crystal & case & theory & remark & result \\
\hline
bare Mo(110) surface & reaction MoCl5 → MoCl4* + Cl* at a full inhibitor layer of 1-hexene (bound by BuCHCH2 → C6H11* + ½ H2; 0.7 per nm²), 1.54 nm² cell, gas at 10 Pa & transition-state theory on rev-vdW-DF2//r2SCAN+rVV10 & not checked against measurements; an upper limit; other bonds change too; with estimated vibrations & log10 of the net rate per site in s⁻¹ at 250 °C, ignoring competing reactions 4.1; log10 of the net rate per site in s⁻¹ at 400 °C, ignoring competing reactions 4.1; log10 of the net rate per site in s⁻¹ at 550 °C, ignoring competing reactions 4.0 \\
OH-terminated amorphous HfO₂ (6.7 OH nm⁻²) & reaction O-H* + HfCp(NMe2)3 → O-Hf(C5H5)(NMe2)2* + HNMe2 (HfCp(NMe2)3 = (cyclopentadienyl)tris(dimethylamido)hafnium) at a full inhibitor layer of butyltrihydroxysilane (bound by Si(nBu)(OH)3 + OH* → SiC4H11O3* + H2O; 4.2 per nm²), less one molecule per cell,, 1.19 nm² cell, gas at 10 Pa & transition-state theory on optB88-vdW//r2SCAN+rVV10 & not checked against measurements; a lower path may exist; from a constrained structure, not a true saddle; one patch of a glass that a learned potential made; the final products' energy is unknown; the reference layer relaxed to a lower form; with estimated vibrations & log10 of the net rate per site in s⁻¹ at 150 °C, ignoring competing reactions -47.5; log10 of the net rate per site in s⁻¹ at 250 °C, ignoring competing reactions -39.8; log10 of the net rate per site in s⁻¹ at 350 °C, ignoring competing reactions -34.5 \\
bare Pt(111) surface & reaction hexyne → C6H9* + H* (by C-H scission; hexyne = 3-hexyne), 1.07 nm² cell, gas at 10 Pa & transition-state theory on optB88-vdW//r2SCAN+rVV10 & r2SCAN+rVV10 missed its lab check on sticking probabilities; assumes that the H is carried off; its electronic state is in doubt & log10 of the net rate per site in s⁻¹ at 150 °C, ignoring competing reactions 2.1; log10 of the net rate per site in s⁻¹ at 250 °C, ignoring competing reactions 3.9; log10 of the net rate per site in s⁻¹ at 350 °C, ignoring competing reactions 4.3; log10 of the net rate per site in s⁻¹ at 450 °C, ignoring competing reactions 4.3 \\
bare W(110) surface & reaction Hf(MeCp)2Me(OMe) → C14H19HfO* + H* (by C-H scission; Hf(MeCp)2Me(OMe) = methoxo(methyl)bis(methylcyclopentadienyl)hafnium) at a full inhibitor layer of pyridine (bound by pyridine → C5H4N* + ½ H2; 4.7 per nm²), 1.48 nm² cell, gas at 10 Pa & transition-state theory on r2SCAN+rVV10 & not checked against measurements; a product has no bond to the surface, and might desorb; the inhibitors move aside, over an unknown barrier; with estimated vibrations & log10 of the net rate per site in s⁻¹ at 150 °C, ignoring competing reactions -26.3; log10 of the net rate per site in s⁻¹ at 250 °C, ignoring competing reactions -22.1; log10 of the net rate per site in s⁻¹ at 350 °C, ignoring competing reactions -19.2 \\
amorphous SiO2 with 4.1 OH per nm² & reaction O-H* + HfCp(NMe2)3 → O-Hf(C5H5)(NMe2)2* + HNMe2 (HfCp(NMe2)3 = (cyclopentadienyl)tris(dimethylamido)hafnium) at a full inhibitor layer of acetic acid (bound by AcOH + OH* → C2H3O2* + H2O; 3.4 per nm²), 1.45 nm² cell, gas at 10 Pa & transition-state theory on r2SCAN+rVV10 & not checked against measurements; an unconfirmed saddle; one patch of a glass that a learned potential made; the slab has a lower form; with estimated vibrations & log10 of the net rate per site in s⁻¹ at 150 °C, ignoring competing reactions -4.4; log10 of the net rate per site in s⁻¹ at 250 °C, ignoring competing reactions -4.6; log10 of the net rate per site in s⁻¹ at 350 °C, ignoring competing reactions -4.6 \\
β-Si3N4(0001) with 6.0 OH and 6.0 NH per nm² & reaction EtOH → OEt* + H* (by O-H scission, opening one of the surface's Si-N bonds; EtOH = ethanol), 1.50 nm² cell, gas at 10 Pa & transition-state theory on ωB97M-V//r2SCAN+rVV10 & r2SCAN+rVV10 missed its lab check on sticking probabilities; the product can fall back, so it assumes a further step that takes 1 s; the slab has a lower form; with estimated vibrations & log10 of the net rate per site in s⁻¹ at 150 °C, ignoring competing reactions -19.3; log10 of the net rate per site in s⁻¹ at 250 °C, ignoring competing reactions -16.4; log10 of the net rate per site in s⁻¹ at 350 °C, ignoring competing reactions -15.8; log10 of the net rate per site in s⁻¹ at 450 °C, ignoring competing reactions -15.4 \\
Si(100)-(2×1), with one H on each dimer atom & reaction Si-H* + Mo(C6H6)2 → Si-Mo(C6H6)(C6H6·H)*, 1.18 nm² cell, gas at 10 Pa & transition-state theory on rev-vdW-DF2//r2SCAN+rVV10 & this method missed its lab check on sticking probabilities; a lower path may exist; a structure isn't fully relaxed; with estimated vibrations & log10 of the net rate per site in s⁻¹ at 150 °C, ignoring competing reactions -17.6; log10 of the net rate per site in s⁻¹ at 250 °C, ignoring competing reactions -14.1; log10 of the net rate per site in s⁻¹ at 350 °C, ignoring competing reactions -11.7; log10 of the net rate per site in s⁻¹ at 450 °C, ignoring competing reactions -10.1 \\
AlN(0001), with NH2 on three in four of the top Al atoms and NH3 on the rest & reaction N-H* + MoCp2H2 → N-MoH(C5H5)2* + H2 (MoCp2H2 = bis(cyclopentadienyl)dihydridomolybdenum), 1.00 nm² cell, gas at 10 Pa & transition-state theory on rev-vdW-DF2//r2SCAN+rVV10 & this method missed its lab check on sticking probabilities; a higher saddle may lie on the way; an upper limit; other bonds change too; the polar slab has an unscreened field; with estimated vibrations & log10 of the net rate per site in s⁻¹ at 150 °C, ignoring competing reactions -35.5; log10 of the net rate per site in s⁻¹ at 250 °C, ignoring competing reactions -28.8; log10 of the net rate per site in s⁻¹ at 350 °C, ignoring competing reactions -24.3; log10 of the net rate per site in s⁻¹ at 450 °C, ignoring competing reactions -20.9 \\
OH-terminated amorphous InGaZnO₄ (6.9 OH nm⁻²) & reaction HfCl4 → HfCl3* + Cl* at a full inhibitor layer of butanethiol (bound by BuSH + OH* → C4H9S* + H2O; 5.2 per nm²), less one molecule per cell,, 1.16 nm² cell, gas at 10 Pa & transition-state theory on r2SCAN+rVV10 & not checked against measurements; from a constrained structure, not a true saddle; one patch of a glass that a learned potential made; the slab has a lower form; the top may be a constrained point on the way into the layer; with estimated vibrations & log10 of the net rate per site in s⁻¹ at 150 °C, ignoring competing reactions 2.7; log10 of the net rate per site in s⁻¹ at 250 °C, ignoring competing reactions 2.0; log10 of the net rate per site in s⁻¹ at 350 °C, ignoring competing reactions 1.4 \\
bare Ru(0001) & reaction Hf(OtBu)4 → Hf(OtBu)3* + OtBu* (Hf(OtBu)4 = tetrakis(tert-butoxo)hafnium) at a full inhibitor layer of pyridine (bound by pyridine → pyridine*; 2.5 per nm²), less one molecule per cell,, 1.57 nm² cell, gas at 10 Pa & transition-state theory on rev-vdW-DF2//r2SCAN+rVV10 & not checked against measurements; from a constrained structure, not a true saddle; the product can fall back, so it assumes a further step that takes 1 s; with estimated vibrations & log10 of the net rate per site in s⁻¹ at 150 °C, ignoring competing reactions -9.6; log10 of the net rate per site in s⁻¹ at 250 °C, ignoring competing reactions -11.1; log10 of the net rate per site in s⁻¹ at 350 °C, ignoring competing reactions -12.2 \\
hydroxylated m-ZrO₂(1̄11), bridging OH coverage 4.5 nm⁻² & reaction MoCl5 → MoCl4* + Cl* at a full inhibitor layer of trimethoxy(propyl)silane (bound by Si(nPr)(OMe)3 + H* → SiC5H13O2* + CH4O; 2.3 per nm²), 1.33 nm² cell, gas at 10 Pa & transition-state theory on optB88-vdW//r2SCAN+rVV10 & not checked against measurements; a higher saddle may lie on the way; a surface atom is drawn up, over an unknown barrier; from a constrained structure, not a true saddle; other bonds change too; with estimated vibrations & log10 of the net rate per site in s⁻¹ at 250 °C, ignoring competing reactions -23.3; log10 of the net rate per site in s⁻¹ at 400 °C, ignoring competing reactions -18.2; log10 of the net rate per site in s⁻¹ at 550 °C, ignoring competing reactions -15.0 \\
OH-terminated amorphous Al₂O₃ (7.2 OH nm⁻²) & reaction O-H* + MoCp2H2 → O-MoH2(C5H5)* + CpH (MoCp2H2 = bis(cyclopentadienyl)dihydridomolybdenum) at a full inhibitor layer of (dimethylamino)trimethylsilane (bound by SiMe3(NMe2) + H* → SiC3H9* + C2H7N; 2.7 per nm²), less one molecule per cell,, 1.11 nm² cell, gas at 10 Pa & transition-state theory on ωB97M-V//r2SCAN+rVV10 & not checked against measurements; one patch of a glass that a learned potential made; the slab has a lower form; with estimated vibrations & log10 of the net rate per site in s⁻¹ at 150 °C, ignoring competing reactions -20.1; log10 of the net rate per site in s⁻¹ at 250 °C, ignoring competing reactions -16.4; log10 of the net rate per site in s⁻¹ at 350 °C, ignoring competing reactions -13.9 \\
bare Cu(111) surface & reaction Si(nPr)Cl3 → SiC3H7Cl2* + Cl* (Si(nPr)Cl3 = trichloro(propyl)silane), 0.88 nm² cell, gas at 10 Pa & transition-state theory on r2SCAN+rVV10 & this method missed its lab check on sticking probabilities; with estimated vibrations & log10 of the net rate per site in s⁻¹ at 150 °C, ignoring competing reactions -4.1; log10 of the net rate per site in s⁻¹ at 250 °C, ignoring competing reactions -3.4; log10 of the net rate per site in s⁻¹ at 350 °C, ignoring competing reactions -2.9; log10 of the net rate per site in s⁻¹ at 450 °C, ignoring competing reactions -2.9 \\
clean TiN(100) surface & reaction MoCp2H2 → MoH2(C5H5)* + C5H5* (MoCp2H2 = bis(cyclopentadienyl)dihydridomolybdenum) at a full inhibitor layer of acetic acid (bound by AcOH → C2H3O2* + ½ H2; 5.6 per nm²), 1.78 nm² cell, gas at 10 Pa & transition-state theory on rev-vdW-DF2//r2SCAN+rVV10 & not checked against measurements; from a constrained structure, not a true saddle; the final products' energy is unknown; with estimated vibrations & log10 of the net rate per site in s⁻¹ at 150 °C, ignoring competing reactions -54.8; log10 of the net rate per site in s⁻¹ at 250 °C, ignoring competing reactions -44.5; log10 of the net rate per site in s⁻¹ at 350 °C, ignoring competing reactions -37.5 \\
OH-covered Cu₂O(100) (5.6 bridging OH per nm²), a model for native Cu oxide & reaction HfCl4 → HfCl3* + Cl* at a full inhibitor layer of butanethiol (bound by BuSH + OH* → C4H9S* + H2O; 5.6 per nm²), less one molecule per cell,, 1.43 nm² cell, gas at 10 Pa & transition-state theory on HSE06-D3(BJ)//r2SCAN+rVV10 & not checked against measurements; a product has no bond to the surface, and might desorb; a surface atom is drawn up, over an unknown barrier; from a constrained structure, not a true saddle; the top may be a constrained point on the way into the layer; with estimated vibrations & log10 of the net rate per site in s⁻¹ at 150 °C, ignoring competing reactions -4.7; log10 of the net rate per site in s⁻¹ at 250 °C, ignoring competing reactions -3.9; log10 of the net rate per site in s⁻¹ at 350 °C, ignoring competing reactions -3.4 \\
OH-terminated amorphous Ta₂O₅ (4.7 OH nm⁻²) & reaction Ru(tmm)(CO)3 → Ru(tmm)(CO)2* + CO (Ru(tmm)(CO)3 = tricarbonyl(trimethylenemethane)ruthenium) at a full inhibitor layer of ethanol (bound by EtOH + OH* → C2H5O* + H2O; 4.7 per nm²), 1.27 nm² cell, gas at 10 Pa & transition-state theory on rev-vdW-DF2//r2SCAN+rVV10 & not checked against measurements; a surface atom is drawn up, over an unknown barrier; from a constrained structure, not a true saddle; one patch of a glass that a learned potential made; the final products' energy is unknown; the slab has a lower form; with estimated vibrations & log10 of the net rate per site in s⁻¹ at 150 °C, ignoring competing reactions -39.7; log10 of the net rate per site in s⁻¹ at 250 °C, ignoring competing reactions -32.3; log10 of the net rate per site in s⁻¹ at 350 °C, ignoring competing reactions -27.2 \\
pristine C54-TiSi₂(001) & reaction [C4H10O3P]* + Ru(tmm)(CO)3 → [C4H10O3P]Ru(tmm)(CO)2* + CO (Ru(tmm)(CO)3 = tricarbonyl(trimethylenemethane)ruthenium) at a full inhibitor layer of butylphosphonic acid (bound by BuPO3H2 → PC4H10O3* + H*; 3.8 per nm²), less one molecule per cell,, 1.57 nm² cell, gas at 10 Pa & transition-state theory on r2SCAN+rVV10 & not checked against measurements; an unconfirmed saddle; the slab has a lower form; with estimated vibrations & log10 of the net rate per site in s⁻¹ at 150 °C, ignoring competing reactions -16.1; log10 of the net rate per site in s⁻¹ at 250 °C, ignoring competing reactions -13.5; log10 of the net rate per site in s⁻¹ at 350 °C, ignoring competing reactions -11.6 \\